monoclinic HfO2, Ca–W defect pair (Ca_Hf–W_Hf), charge +1, spin 1/2, about C1 symmetry, nucleus: W with 7 O at 1.81 to 2.30 Å, part of the defect, 3.76 Å from the atom with the most spin
functional: r²SCAN on HSE06 geometries
remark: transition-metal guests' couplings missed their lab check; this charge is never the stable one; the isotropic part lacks core polarization; in a test radical the isotropic part was over 25% off the all-electron value
dipolar hyperfine constant T(¹⁸³W) (A∥ = A_iso + 2T): -0.07 MHz